r²SCAN predicts that SrInAl (Ima2) has a ħω_p (intraband, unscreened) of 2.62 eV, a minimum principal-axis bare plasma energy ħω_p,min of 2.15 eV, an energy of the lowest plasmon mode of 11.45 eV, a solar absorptivity of the opaque material of 42 %, a light transmittance τ_v of a 10 nm layer of 14 % and a hyperbolic window width of 0.00 eV.